Relaxed structures from a DFT study of the reaction MoOCl4* → MoCl4* + O* on Si-terminated Mo3Si(110) precovered with 5.9 CH3 per nm²

They can include metastable forms and reference structures, such as a clean host or a free molecule. Learned potentials proposed many of the starting structures, and made any amorphous part.

A slab (C8H24Mo48Si24), relaxed in rev-vdW-DF2 with the first 32 atoms held:
104
Lattice="11.9807 0 0 -3.9936 11.2955 0 0 0 25" pbc="T T F"
Si 5.99 0 6
Si 9.984 1.412 6
Si 1.997 2.824 6
Si 5.99 4.236 6
Si -1.997 5.648 6
Si 1.997 7.06 6
Si 5.99 8.472 6
Si -1.997 9.884 6
Mo 0.499 0.706 6.865
Mo 3.494 0.706 6.865
Mo -0.499 3.53 6.865
Mo 8.486 3.53 6.865
Mo 4.493 6.354 6.865
Mo 7.488 6.354 6.865
Mo 0.499 9.178 6.865
Mo 3.494 9.178 6.865
Mo 7.987 0.706 7.729
Mo 5.99 2.118 7.729
Mo 3.994 3.53 7.729
Mo 1.997 4.942 7.729
Mo 0 6.354 7.729
Mo -1.997 7.766 7.729
Mo 7.987 9.178 7.729
Mo 5.99 10.589 7.729
Mo 1.498 2.118 8.594
Mo 10.483 2.118 8.594
Mo 6.489 4.942 8.594
Mo 9.485 4.942 8.594
Mo 2.496 7.766 8.594
Mo 5.491 7.766 8.594
Mo -1.498 10.589 8.594
Mo 1.498 10.589 8.594
Si 4.003 1.403 9.439
Si 7.985 2.821 9.434
Si -0.008 4.238 9.44
Si 3.992 5.644 9.437
Si 7.992 7.053 9.44
Si 0.007 8.481 9.418
Si 3.983 9.89 9.439
Si 7.984 11.293 9.437
Mo 9.433 0.667 10.34
Mo 5.471 3.468 10.34
Mo 2.529 3.587 10.323
Mo 1.446 6.301 10.339
Mo -1.449 6.422 10.29
Mo -2.528 9.111 10.339
Mo 6.532 9.227 10.322
Mo 6.542 0.78 10.385
Mo 1.989 0.706 11.127
Mo 0.012 2.12 11.11
Mo 5.989 6.366 11.11
Mo 3.996 7.759 11.127
Mo 1.988 9.158 11.117
Mo -0.015 10.574 11.118
Mo 9.982 3.516 11.163
Mo 7.975 4.935 11.163
Mo 4.42 2.062 11.985
Mo 0.453 4.861 12.016
Mo 3.506 4.998 11.985
Mo 8.426 7.695 12.016
Mo -0.464 7.814 12.032
Mo 4.466 10.503 11.985
Mo 7.537 10.619 11.985
Mo 7.613 2.295 12.192
Si -1.943 5.724 12.676
Si 10.008 1.365 12.83
Si 2.014 2.84 12.845
Si 5.94 4.242 12.828
Si 1.998 7.046 12.83
Si 6 8.492 12.845
Si -2.01 9.879 12.83
Si 1.96 11.242 12.761
C 7.592 2.266 14.421
C 10.621 1.361 14.646
C 5.718 4.819 14.642
H 11.634 0.934 14.686
C 1.927 2.638 14.75
H 8.205 3.144 14.696
H 4.95 5.606 14.682
C 2.096 7.305 14.727
C 5.838 8.34 14.749
C -1.805 10.062 14.728
C 1.804 11.009 14.651
H 1.179 10.12 14.809
H 8.047 1.381 14.878
H 6.604 2.39 14.876
H 1.786 1.59 15.049
H 10.664 2.388 15.042
H 6.659 5.238 15.033
H 4.926 7.805 15.046
H 2.71 8.183 14.972
H -1.142 10.903 14.972
H 5.318 0.579 15.134
H 1.086 7.453 15.143
H 2.783 10.849 15.128
H 2.865 3.01 15.191
H 1.098 3.235 15.16
H 2.527 6.414 15.211
H 6.709 7.808 15.164
H -1.378 9.139 15.153
H 5.816 9.35 15.189
H -2.786 10.223 15.203
H 9.965 0.756 15.289
H 5.397 3.991 15.291
